TASK on r²SCAN geometries predicts that As-doped Si₃Ge (P-4m2, 2.08% of Si sites substituted, 7.5×10²⁰ cm⁻³) (ordered alloy, periodic array of neutral dopants, site beside 2 Si and 2 Ge, at the undoped r2SCAN lattice, site symmetry mm2, no spin-orbit coupling) (remark: not checked against measurements; another form is close in energy, and other methods may prefer it; the sampled k-points may miss some valleys) has an E_F − E_CBM of 0.427 eV.

r²SCAN on HSE06 geometries predicts that interstitial F in bixbyite In2O3 [Ia-3] (charge 0, spin 1/2, about C1 symmetry, nucleus: F with 2 In at 2.12 to 2.17 Å and 1 O at 2.26 Å, part of the defect, 2.26 Å from the atom with the most spin) has a site spin magnetisation (Voronoi-cell integration) of 0.085 electrons.